DFT results

Ti(CH3C(CH3)O) adsorbed on Si-terminated C49-TiSi2(021) (axes a < c < b) by rev-vdW-DF2 => Bader net charge Q_ads 0.25 e, adsorbate-induced work function change, one adsorbate per 1.36 nm² -0.26 eV, top harmonic vibrational frequency of the adsorbed species 3007 cm^-1
N(CH3)2 adsorbed on Mo(110) by rev-vdW-DF2 => Bader net charge Q_ads -0.52 e, adsorbate-induced work function change, one adsorbate per 1.12 nm² -0.59 eV, top harmonic vibrational frequency of the adsorbed species 2945 cm^-1
CHF₃/rutile SnO₂(110), hydroxylated (terminal OH: 4.7 nm⁻², bridging OH: 4.7 nm⁻²), coverage 0.78 per nm², intact by r2SCAN+rVV10 => sum of the net atomic Bader charges over the adsorbate -0.02 e, vacuum-level change caused by the adsorbate 0.31 eV
ruthenium adatom on Ru(0001) with preadsorbed boron at an areal density of 23.6 B atoms/nm², 1.02 nm² cell by rev-vdW-DF2 (remark: the layer has a lower arrangement that the search missed; the search may have missed a lower arrangement of the layer) => Bader net charge Q_ads 0.20 e, adsorbate-induced work function change -0.25 eV, top harmonic vibrational frequency of the adsorbed species 217 cm^-1
AlMe3 adsorbed on bare β-Mo2N(001), coverage 0.69 per nm², intact by r2SCAN+rVV10 (remark: the surface is metastable, as it has a lower form) => sum of the net atomic Bader charges over the adsorbate -0.06 e, work function shift upon adsorption -0.28 eV
C2H5SH adsorbed on bare Ti(0001), coverage 0.84 per nm², intact by r2SCAN+rVV10 (remark: the slab's magnetism is unchecked; the slab's magnetism is probably much exaggerated; at best metastable, as a reacted form is lower in r2SCAN+rVV10; some Bader basins are ill defined) => sum of the net atomic Bader charges over the adsorbate -0.56 e
Ti(NH)I₃ adsorbed on TiN(100) exposing both N and Ti atoms by rev-vdW-DF2 => Bader net charge Q_ads -0.91 e, adsorbate-induced work function change, one adsorbate per 1.07 nm² 1.24 eV, top harmonic vibrational frequency of the adsorbed species 3411 cm^-1
WCl₆ on the bare NiAl(110) surface, coverage 1.08 per nm², intact by r2SCAN+rVV10 (remark: partly dissociated, with a bond stretched by over 18%; at best metastable, as a reacted form is lower in r2SCAN+rVV10) => sum of the net atomic Bader charges over the adsorbate -2.09 e, work function shift upon adsorption 0.75 eV, size of the Hirshfeld-partitioned spin moment on the adsorbed species 0.73 μB
GeCl₄ adsorbed on the (0001) face of β-Si₃N₄ carrying 6.0 × 10¹⁴ cm⁻² NH₂ and 6.0 × 10¹⁴ cm⁻² NH, coverage 0.67 per nm², intact by r2SCAN+rVV10 (remark: a bond of the surface opens) => sum of the net atomic Bader charges over the adsorbate -0.35 e, vacuum-level change caused by the adsorbate 1.85 eV
AlCl₃ on the bare InAs(110) surface, coverage 0.64 per nm², intact by r2SCAN+rVV10 => sum of the net atomic Bader charges over the adsorbate -0.05 e, vacuum-level change caused by the adsorbate 0.51 eV
single H atom bound to the Co/Si-terminated CoSi(100) slab already carrying 12.8 extra Si adatoms per nm², 1.56 nm² cell by rev-vdW-DF2 => Bader net charge Q_ads -0.62 e, adsorbate-induced work function change -0.04 eV, top harmonic vibrational frequency of the adsorbed species 2046 cm^-1
SiMe3(NMe2) adsorbed on Si(111), with one CH3 on each top Si atom, coverage 0.87 per nm², intact by r2SCAN+rVV10 => sum of the net atomic Bader charges over the adsorbate 0.00 e, vacuum-level change caused by the adsorbate -0.12 eV
EtOH adsorbed on Si0.5Ge0.5(100)-(2×1), with one Cl on each dimer atom, coverage 0.82 per nm², intact by r2SCAN+rVV10 (remark: one random arrangement of the alloy) => sum of the net atomic Bader charges over the adsorbate -0.01 e, vacuum-level change caused by the adsorbate -0.45 eV
TiCl₄ on GaN(10-10) with every top Ga capped by one NH₂ and every top N capped by one H, coverage 1.01 per nm², intact by r2SCAN+rVV10 => sum of the net atomic Bader charges over the adsorbate -0.24 e, vacuum-level change caused by the adsorbate 1.83 eV
SiH3(NEt2) adsorbed on hydroxylated monoclinic HfO2(-111), with 2.3 terminal OH and 2.3 bridging OH per nm², coverage 0.76 per nm², intact by r2SCAN+rVV10 => sum of the net atomic Bader charges over the adsorbate 0.28 e, vacuum-level change caused by the adsorbate -0.25 eV
acetic acid adsorbed on amorphous InGaZnO4 with 6.9 OH per nm², coverage 0.86 per nm², intact by r2SCAN+rVV10 (remark: one small patch, and a learned potential made the glass; the surface is metastable, as it has a lower form) => sum of the net atomic Bader charges over the adsorbate -0.05 e, vacuum-level change caused by the adsorbate -0.42 eV
RhO(acac) on Rh(211), acac: acetylacetonate by rev-vdW-DF2 => Bader net charge Q_ads -0.92 e, adsorbate-induced work function change, one adsorbate per 1.07 nm² -0.47 eV, top harmonic vibrational frequency of the adsorbed species 3054 cm^-1
CoCp(CO)2 adsorbed on a free sheet of graphene, coverage 0.77 per nm², intact by r2SCAN+rVV10 => sum of the net atomic Bader charges over the adsorbate -0.01 e, work function shift upon adsorption -0.27 eV
CH₂ adsorbed on α-quartz SiO₂(0001) with 9.7 × 10¹⁴ geminal silanols per cm², coverage 0.70 per nm², intact by r2SCAN+rVV10 (remark: at best metastable, as a reacted form is lower in r2SCAN+rVV10) => sum of the net atomic Bader charges over the adsorbate -0.14 e, vacuum-level change caused by the adsorbate -0.11 eV, size of the Hirshfeld-partitioned spin moment on the adsorbed species 0.00 μB
Zr(cyclo[CCHCHCHCH])(CH3)2Cp adsorbed on Si-terminated ZrSi2(021) (axes c < a < b) by rev-vdW-DF2 => Bader net charge Q_ads -1.05 e, adsorbate-induced work function change, one adsorbate per 1.53 nm² -1.12 eV, top harmonic vibrational frequency of the adsorbed species 3156 cm^-1
Pt(CH₂CHCH₂) on the Si-terminated PtSi(011) surface (axes b < a < c) by rev-vdW-DF2 => Bader net charge Q_ads -1.05 e, adsorbate-induced work function change, one adsorbate per 1.58 nm² -0.41 eV, top harmonic vibrational frequency of the adsorbed species 3099 cm^-1
adsorbed P2 on the Ni-terminated (100) surface of δ-Ni₂Si (axis convention b < a < c) by rev-vdW-DF2 => Bader net charge Q_ads -0.33 e, adsorbate-induced work function change, one adsorbate per 1.05 nm² 0.16 eV, top harmonic vibrational frequency of the adsorbed species 334 cm^-1
TiCp(NMe2)3 adsorbed on hydroxylated α-Al2O3(0001), with 15.3 bridging OH per nm², coverage 0.73 per nm², intact by r2SCAN+rVV10 => sum of the net atomic Bader charges over the adsorbate 0.02 e, vacuum-level change caused by the adsorbate -0.01 eV
Ta(CH3NCH2)(N(CH3)2)4 adsorbed on Si-terminated TaSi2(10-12) by rev-vdW-DF2 => Bader net charge Q_ads -0.83 e, adsorbate-induced work function change, one adsorbate per 2.04 nm² -1.52 eV, top harmonic vibrational frequency of the adsorbed species 3075 cm^-1
adsorbed cyclo[CCHCHCHCHCH] on the Si-terminated Mo₃Si(110) surface by rev-vdW-DF2 => Bader net charge Q_ads -0.84 e, adsorbate-induced work function change, one adsorbate per 1.35 nm² -0.59 eV, top harmonic vibrational frequency of the adsorbed species 3105 cm^-1
O₂ on the bare RuO₂(110) surface, coverage 0.85 per nm², intact by r2SCAN+rVV10 (remark: the slab's magnetism is unchecked; the slab's magnetism is probably much exaggerated) => sum of the net atomic Bader charges over the adsorbate -0.51 e, work function shift upon adsorption 0.37 eV, size of the Hirshfeld-partitioned spin moment on the adsorbed species 0.62 μB
aniline adsorbed on fluorinated rutile TiO2(110), with 5.2 terminal F and 5.2 bridging F per nm², coverage 0.87 per nm², intact by r2SCAN+rVV10 (remark: the gap nearly closes, so it's sensitive to the cell and method; the surface is metastable, as it has a lower form) => sum of the net atomic Bader charges over the adsorbate 0.67 e, vacuum-level change caused by the adsorbate -1.61 eV, size of the Hirshfeld-partitioned spin moment on the adsorbed species 0.66 μB
SiHMe3 adsorbed on hydroxylated hexagonal La2O3(0001), with 10.0 OH per nm², coverage 0.83 per nm², intact by r2SCAN+rVV10 (remark: one of several forms of this termination; the surface is metastable, as it has a lower form) => sum of the net atomic Bader charges over the adsorbate -0.02 e, vacuum-level change caused by the adsorbate -0.10 eV
SiHF on Si-terminated h-MoSi₂(10-11) by rev-vdW-DF2 => Bader net charge Q_ads -0.02 e, adsorbate-induced work function change, one adsorbate per 1.07 nm² 0.12 eV, top harmonic vibrational frequency of the adsorbed species 2109 cm^-1
CHCHC on (010)-oriented ScSi with a mixed Sc/Si terminating layer (crystal axes chosen so that c < a < b) by rev-vdW-DF2 => Bader net charge Q_ads -2.21 e, adsorbate-induced work function change, one adsorbate per 1.16 nm² 0.32 eV, top harmonic vibrational frequency of the adsorbed species 2933 cm^-1
SiH3(NMe2) adsorbed on bare AlN(10-10), coverage 1.08 per nm², intact by r2SCAN+rVV10 (remark: at best metastable, as a reacted form is lower in r2SCAN+rVV10) => sum of the net atomic Bader charges over the adsorbate -0.10 e, vacuum-level change caused by the adsorbate -0.32 eV
cyclo[CCH2CH2CHCCH2CH2CH] adsorbed on Ir(111) by rev-vdW-DF2 => Bader net charge Q_ads -0.35 e, adsorbate-induced work function change, one adsorbate per 1.03 nm² -1.26 eV, top harmonic vibrational frequency of the adsorbed species 2965 cm^-1